Calculated properties

RPBE gives MoSiC2 (P63mc) (remark: doubtful: it includes the strain energy of another functional's geometry) a formation energy of 0.27 eV/atom.